Compound; Space group; Case; expt.; Method; Remark; Result
rhombohedral ZnSe; No. 160; (11-20) face, t_film = 8.0 Å; ZnSe (F-43m): surface energy 0.6 J/m² ((110) face, fracture energy, fracture experiments); DFT (LDA); doubtful: it includes the strain energy of another functional's geometry; γ_surf 0.47 J m-2
rhombohedral In4GaAl2As7; No. 160; neutral F in an interstitial position (F_i), 42-atom supercell, referenced to the pure elements; -; DFT-r2SCAN; -; formation enthalpy -2.14 eV
GeSi3C3Sn; P3m1; neutral Si-on-Ge antisite (site 1 of 2), 48-atom cell; -; BEEF-vdW; -; near-Fermi-level density of states (DOS, window half-width ≈ 0.4 eV) 0.125 states/eV per atom
orthorhombic Sr3SSe2; No. 71; (010) face, t_film = 12.3 Å; -; BLYP; -; EA 1.86 eV
MoPt2-type WPt2; -; (010) face, t_film = 7.9 Å; -; DFT (LDA); doubtful: it includes the strain energy of another functional's geometry; γ_surf 3.42 J m-2
tetragonal HfPt9Sn2; No. 123; neutral Pt vacancy (V_Pt) (site 3 of 4), supercell size: 24 atoms; -; mBEEF; doubtful: the average over energy may be far from the value at the Fermi level itself, and can even change the other way; near-Fermi-level density of states (DOS, window half-width ≈ 0.4 eV) 0.345 states/eV per atom
Mg3HgTe4; P-43m; -; -; DFT-r2SCAN; -; E_f -0.83 eV atom⁻¹
triclinic ordered AgTe0.5S0.5; No. 1; Pt dopant on an Ag site (Pt_Ag) (site 3 of 4), 1/16 substitution; -; SG4; doubtful: it includes the strain energy of another functional's geometry; substitutional energy 0.02 eV
monoclinic VSiO3; No. 15; (001) face, t_film = 7.4 Å; -; DFT-HSE06; not the ground state; EA 4.22 eV
In8Sn3; C2/m; (110) surface, 4.3 Å film; -; DFT-HSE06; -; calculated band gap 0.00 eV
tetragonal FeCoNi4S8; No. 119; neutral S vacancy (V_S) (next to 1 Co and 3 Ni), supercell size: 28 atoms; -; DFT-HSE06; -; near-Fermi-level density of states (DOS, window half-width ≈ 0.4 eV) 0.358 states/eV per atom
hexagonal MgFe6Ge6; No. 191; (10-11) face, t_film = 3.8 Å; -; DFT-r2SCAN; -; "near-Fermi-level density of states (DOS, window half-width ≈ 0.2 eV) 0.606 states/eV per atom; spin polarization near EF -11.69 %; maximum local spin moment 2.993 μB"
rhombohedral WSe3O12; No. 148; -; -; DFT-PBEsol; -; "mh* (harmonic average over directions) 2.169 m_0; WO3–SeO3 mixing energy (R-3c endmembers as reference) 4.751 meV atom⁻¹"
BaPdO3; P63mc; (11-20) surface, 11.3 Å film; -; vdW-DF-cx; -; EA 3.21 eV
cubic TaMnRuGa; No. 216; (110) face, t_film = 8.5 Å; -; DFT-PBEsol; -; "nearest-neighbor distance averaged over all atoms 2.535 angstrom; slab thickness between the outermost nuclei 6.858 angstrom; smallest interatomic separation 2.437 angstrom"
orthorhombic Ba4P2O; No. 64; (110) face, t_film = 9.7 Å; -; HISS+SOC; -; calculated smallest direct gap 1.559 eV